Computed values

* bare Ir(111), reaction SiMe3* → SiMe2* + Me* (further dissociation; following SiMe3(NMe2) → SiMe3* + NMe2*; the grafted Si is bonded to one Ir of the surface), 1.02 nm² cell: r2SCAN+rVV10 TS bond length of the Si–C bond that is cleaved 2.03 angstrom, minimum possible magnitude of the imaginary frequency at the saddle point 137 cm⁻¹
* Si-substituted Pca2₁ ZrO₂, 6.25% of cation sites, Zr₃₀Si₂O₆₄ SQS supercell, one configuration, matched to the polar phase's (111) plane at -1% biaxial strain, own lowest-energy orientation: HSE06 on r2SCAN+rVV10 geometries (remark: not checked against measurements) offset of the highest occupied level from that of the polar Pca2_1 film, aligned at the anions 0.00 eV, CBM relative to the polar Pca21 film's CBM, anion-aligned 0.01 eV
* P at the symmetric (112̄3)[11̄00] tilt GB in Ru (hcp), substitutional at Ru site, 1.21 solute atoms/nm²: r²SCAN d_min(P-Ru) 2.40 angstrom, q_Bader(P solute) -0.27 e, increase in normal expansion over the pure, solute-free grain boundary -0.03 angstrom
* glassy InGaZnO₄, O atom (bonded to 1 In, 1 Ga and 1 Zn; 3.70 Å from the defect) at interstitial H (charge -1; as a hydroxyl; nearest metals Ga at 2.3 Å, Ga at 2.4 Å, Zn at 2.4 Å, In at 2.6 Å and Zn at 2.7 Å): r²SCAN (remark: such values missed their lab check; a learned potential made the glass; it may ionize in a larger cell; metals trap two of the electrons, and in HSE06 such forms are almost never as stable as charge +1; includes a lasting rearrangement of the glass) ¹⁷O QCC (C_Q) 4.29 MHz, asymmetry parameter η of the electric field gradient tensor 0.35